Compound	Case	Functional	Remark	Mean initial-state O 1s binding-energy shift (relative to the same atoms without the defect) [eV]
am-InGaZnO4	11 O atoms (those within 4 Å of the defect) at an O vacancy (charge 0; the missing O was bonded to 2 Ga and 1 Zn; nearest metals Ga at 1.6 Å, Ga at 1.6 Å, Zn at 2.0 Å, Zn at 3.8 Å and In at 3.8 Å)	r2SCAN	not checked against measurements; a learned potential made the glass	0.02